DFT results

compound  symmetry  case  method  energy of substitution [eV]
CoCuAl<sub>2</sub>  Fm-3m  lithium-for-copper substitution, 1 in 8  DFT-PBEsol  0.08